Calculated properties

With DFT (r2SCAN), we obtain for the YGe3(021) surface in Cmcm a work function of 4.49 eV.
Calculations on the (0001) surface of Ta3C2 in P-3m1 with DFT (r2SCAN) yield a work function of 4.91 eV.
Calculations on the TlZr2N MAX phase(10-11) surface with DFT (r2SCAN) yield a work function of 3.77 eV.
With r2SCAN+rVV10, we obtain for the (01-2) surface of Cd3Bi4Sb2 in P-1 a work function of 4.17 eV.